[DFT (PBEsol)] Cd2SnS2Te in P3m1, at the lattice parameters of Pb2SnS2Te: lowest ω_opt(Γ) (< 0 if imaginary) = -26.79 1/cm
[SG4] Zn2SeTe in P3m1 (remark: doubtful): one-third of the trace of the high-frequency dielectric tensor = 8.373, directionally averaged long-wavelength refractive index = 2.894
[PET-OMAD-S (machine-learned potential)] In2Al in C2/m, on the lattice of In2Sn (remark: doubtful: it relaxed to a cell whose proportions differ from the given one's by over 8%; without LO-TO splitting): maximum zone-center phonon frequency (no LO-TO splitting) = 153 1/cm
[PET-OMAD-S (machine-learned potential)] Sr2AsBr in R-3m: bulk modulus = 28 GPa
[vdW-DF2] TaF4 in Fmmm: electronic DOS in a window of about ±0.4 eV centered on the Fermi energy = 0.605 states/eV per atom
[DFT (PBEsol)] ZnPd2In in P4/mmm: atomic volume = 15.5 A^3/atom
[MS-PBEl] InAl4As4Sb in I-4m2: atomic volume = 25.7 A^3/atom
[HSE06 hybrid DFT] Ga4AlAs2N3 in P1: computed bandgap = 1.76 eV
[PET-MAD-S 1.6 (machine-learned potential)] CuInAl3GaO8 in R3m: lowest ω_opt(Γ) (< 0 if imaginary) = 68.17 1/cm
[PET-OMAD-S (machine-learned potential)] SnSi4 in Imma (remark: without LO-TO splitting): maximum zone-center phonon frequency (no LO-TO splitting) = 483 1/cm
[r2SCAN+D3(BJ)] Zr2SSe2Te in P3m1: electronic DOS in a window of about ±0.2 eV centered on the Fermi energy = 0.141 states/eV per atom
[r2SCAN+D3(BJ)] CdSb2S4 in C2/m: formation energy = -0.51 eV/atom